DFT results

SevenNet-l3i5 (machine-learned potential) run on ZrW₂Si₂ (space group I4/mmm, tetragonal) finished: second-order elastic constant C44 = 50.41 GPa, Poisson's ratio (Voigt–Reuss–Hill average) = 0.360, longitudinal sound speed in the polycrystalline material = 4.904 km/s, isotropic aggregate VS = 2.295 km/s, θD^el = 297.5 K
PET-OMAD-S (machine-learned potential) run on AlAgCs₂I₆ (space group P4/mmm, tetragonal) finished: second-order elastic constant C44 = 4.78 GPa